Computed values

Q: What does ωB97M-V//ωB97X-D3(BJ) give for the gas-phase dissociation TaCl5(NCMe)⁻ → TaCl4(NCMe)⁻ (rearranged) + Cl (NCMe: acetonitrile) (remark: not checked against measurements; the ion may have a lower form)?
A: The dissociation energy at 0 K is 3.06 eV.

Q: What does ωB97M-V//ωB97X-D3(BJ) give for the gas-phase dissociation La(NH2)(NMe2)2⁺ → La(NH2)(NMe2)⁺ + NMe2 (remark: not checked against measurements)?
A: The dissociation energy at 0 K is 1.49 eV.

Task: estimate the ωB97M-V//ωB97X-D3(BJ) result for the gas-phase dissociation W(CO)4(NMe3)⁻ → W(CO)4⁻ + NMe3 (remark: not checked against measurements).
Answer: dissociation energy at 0 K 1.02 eV

Q: What does ωB97M-V//ωB97X-D3(BJ) give for the gas-phase dissociation Cr(CO)5(NCMe)⁺ → Cr(CO)4(NCMe)⁺ + CO (NCMe: acetonitrile) (remark: not checked against measurements; far from the other functionals; the double hybrid and the other functionals disagree; a ground state's spin is unsure)?
A: The dissociation energy at 0 K is 1.05 eV.

Task: estimate the ωB97M-V//ωB97X-D3(BJ) result for the gas-phase dissociation W(CO)5(CNMe)⁻ (in loosely held pieces) → W(CO)5 + CNMe⁻ (as loosely held pieces) (CNMe: methyl isocyanide) (remark: not checked against measurements).
Answer: dissociation energy at 0 K 2.64 eV

Task: estimate the ωB97M-V//ωB97X-D3(BJ) result for the gas-phase dissociation SeMe(OtBu)⁺ → SeMe + OtBu⁺ (rearranged) (remark: not checked against measurements).
Answer: dissociation energy at 0 K 0.39 eV

Task: estimate the ωB97M-V//ωB97X-D3(BJ) result for the gas-phase dissociation Zr(OMe)4(PH3)⁺ (in loosely held pieces) → Zr(OMe)4 + PH3⁺ (remark: not checked against measurements).
Answer: dissociation energy at 0 K 2.31 eV

Q: What does ωB97M-V//ωB97X-D3(BJ) give for the gas-phase dissociation V(NtBu)F3⁻ → V(NtBu)F2 + F⁻ (remark: not checked against measurements; the double hybrid and the other functionals disagree)?
A: The dissociation energy at 0 K is 3.77 eV.

Task: estimate the ωB97M-V//ωB97X-D3(BJ) result for the gas-phase dissociation Sn(SMe)4⁺ → Sn(SMe)3 + SMe⁺ (rearranged) (remark: not checked against measurements).
Answer: dissociation energy at 0 K 2.45 eV

Q: What does ωB97M-V//ωB97X-D3(BJ) give for the gas-phase dissociation Sn(OH)(iPr-amd)⁺ → Sn(iPr-amd)⁺ + OH (iPr-amd: N,N'-diisopropylacetamidinato) (remark: not checked against measurements)?
A: The dissociation energy at 0 K is 2.15 eV.

Task: estimate the ωB97M-V//ωB97X-D3(BJ) result for the gas-phase dissociation TiCl4(py)⁺ → TiCl3(py) + Cl⁺ (py: pyridine) (remark: not checked against measurements).
Answer: dissociation energy at 0 K 6.41 eV